1. Al3CoY2 (Cm): PET-OMat-S (machine-learned potential) energy of formation -0.44 eV/atom
2. AlSbAs2 (Cm): PBEsol+SOC density of states within about 0.2 eV of the Fermi level 0.215 states/eV per atom
3. ZnSnSe2 (R3m): EV93 mean electron mass 0.18 m_e
4. ordered In0.5Al0.5GaS3 (Cm): LDA (remark: doubtful: it includes the strain energy of another functional's geometry) energy of formation -0.82 eV/atom
5. Ga3CuSc2 (P3m1): MACE-MPA-0 (machine-learned potential) volume 17.5 Å³/atom
6. ordered Cd0.75Zn0.25Te (P3m1): r²SCAN mean electron mass 0.10 m_e
7. In2Pd4La (I4/mmm): WC+SOC density of states within about 0.2 eV of the Fermi level 0.471 states/eV per atom
8. ordered Mg0.8Zn0.2S0.4Te0.2Se0.4 (Cm): PBEsol shear modulus (Hill average) 17.18 GPa, Young's modulus (Hill average) 46.33 GPa, highest zone-centre vibration of the computed cell 361.1 cm⁻¹, energy of mixing from Mg4ZnS2Se3 and Mg4ZnS2Te3 in the Imm2 structure 12.52 meV/atom, Poisson's ratio (Hill average) 0.349, longitudinal speed of sound in a polycrystal 4.664 km/s
9. Ti2CuRu (Fm-3m), at the lattice parameters of RuCuAl2: LDA density of states within about 0.2 eV of the Fermi level 0.745 states/eV per atom, mean Fermi velocity 3.579 10⁵ m/s
10. AuKICl (R3m): r²SCAN (remark: without LO-TO splitting) top optical phonon 307 cm-1
11. Sn3CdZnO8 (Cm), uniaxial [010] strain of +1%: r²SCAN volume 13.1 Å³/atom
12. TaCs2OCl5 (I4mm): r2SCAN+D3(BJ) energy of formation -2.23 eV/atom
13. PbHg4Se4Te (Imm2): r2SCAN+rVV10 energy of formation -0.20 eV/atom
14. Nb4CuSn (I422), on the lattice of Nb4CuGa: HSE06 lowest optical phonon at the zone centre (negative if imaginary) 96.44 cm⁻¹
15. WNbTiN3 (P-6): r²SCAN lattice constant a 5.000 Å, lattice constant c 2.816 Å, density 9.988 g/cm³, mean distance to the nearest neighbour 2.172 Å
16. half-Heusler SnPtMg: LDA density of states within about 0.2 eV of the Fermi level 0.419 states/eV per atom, mean Fermi velocity 9.768 10⁵ m/s, shear modulus (Hill average) 36.15 GPa, Young's modulus (Hill average) 97.70 GPa, elastic constant C11 155.3 GPa, elastic constant C12 86.46 GPa
17. Pt4Hf (I4/m): PBEsol bulk modulus 251 GPa
18. RbKLiAs (P21/m): HSE06 calculated smallest direct gap 1.444 eV, shear modulus (Hill average) 8.37 GPa, Young's modulus (Hill average) 21.46 GPa, Poisson's ratio (Hill average) 0.283, longitudinal speed of sound in a polycrystal 3.222 km/s, transverse speed of sound in a polycrystal 1.773 km/s
19. AlGa3BSb5 (Imm2): LDA calculated band gap 0.00 eV
20. Ni2LaBaP2 (P-3m1), at the lattice parameters of BaLaNi2As2: AM05 density of states within about 0.2 eV of the Fermi level 0.619 states/eV per atom
21. Ag3PdAuSn (P1): PBEsol transverse speed of sound in a polycrystal 1.483 km/s, elastic Debye temperature 194.3 K
22. Ir6Zn3Al2Ga (Immm), +3.6% shear strain between [001] and [010]: r²SCAN mean distance to the nearest neighbour 2.549 Å, shortest distance from Zn to its first shell of neighbours 2.546 Å, longest distance from Zn to its first shell of neighbours 2.656 Å
23. MgHg2ZnS4 (R3m): HISS lowest optical phonon at the zone centre (negative if imaginary) 25.72 cm⁻¹
24. Rh3Pt (Pmm2): HSE06 calculated band gap 0.00 eV